Compound	System	Functional	Remark	Result
hydroxylated α-Al2O3(0001), with 15.3 bridging OH per nm²	C atom (in C10H14IrO4; bonded to H and 2 C; C-C 1.39 to 1.42 Å) of the adsorbed product of the step O-H* + Ir(acac)3 → O-Ir(acac)2* + Hacac, coverage 0.73 per nm²	r²SCAN ΔSCF on r²SCAN+rVV10 geometries	not checked against measurements; the product may have lower forms	core-level C 1s binding-energy shift (relative to C bonded to H and 2 C in gaseous Ir(acac)3) -1.23 eV; initial-state part of the C 1s shift (relative to C bonded to H and 2 C in gaseous Ir(acac)3) -0.56 eV; final-state (screening) part of the C 1s shift (relative to C bonded to H and 2 C in gaseous Ir(acac)3) -0.67 eV
uncovered (0001) face of ruthenium	C atom (bonded to 3 H and Si; C-Si 1.86 Å; one of 2 alike) of intact adsorbed SiHMe3, surface concentration Γ = 0.99 nm⁻²	PBEsol ΔSCF on r²SCAN+rVV10 geometries	not checked against measurements; at best metastable, as a reacted form is lower	core-level C 1s binding-energy shift (relative to C bonded to 3 H and Si in gaseous SiHMe3, after adding the adsorbate-free surface's work function) -0.96 eV
hydroxylated monoclinic HfO2(-111), with 2.3 terminal OH and 2.3 bridging OH per nm²	C atom (bonded to H, O and C, and to O of the surface) of intact adsorbed MeCHO, coverage 0.76 per nm²	PBEsol ΔSCF on r²SCAN+rVV10 geometries	not checked against measurements; a bond of the surface opens	core-level C 1s binding-energy shift (relative to C bonded to H, O and C in gaseous MeCHO) -1.65 eV
surface of dried amorphous SiO<sub>2</sub>, with exposed Si atoms under strain and 1.4 free OH per square nanometre	C atom (in C2H3O2; bonded to 3 H and C) of reacted acetic acid (split into C2H3O2 (on Si) and H (on O)), surface concentration Γ = 0.69 nm⁻²	HSE06 ΔSCF on r²SCAN+rVV10 geometries	not checked against measurements; one small patch, and a learned potential made the glass; the surface is metastable, as it has a lower form; other products may be lower	ΔE<sub>B</sub>(C 1s) relative to C coordinated by 3 H and one C in AcOH gas 0.02 eV